TbMg2 Laves phase by r²SCAN => energy released on N2 uptake 7.54 eV per molecule, first-step N2 uptake by mass 2.2 %